Within r²SCAN, diffusion of the Co vacancy along the coincidence interface of B20 CoSi(001) with N-terminated TiN(111) (6:15 heterointerface supercell, azimuthal angle 0°, misfit strain of 1.5% and -2.4% accommodated in TiN) (remark: this method missed its lab check; an idealized interface; the host has moments that may be an artifact; not relaxed in its magnetic state; the interface was relaxed in a higher electronic state) is found to have an energy change on moving the defect from bulk CoSi to the boundary (negative if energetically favourable) of -0.76 eV.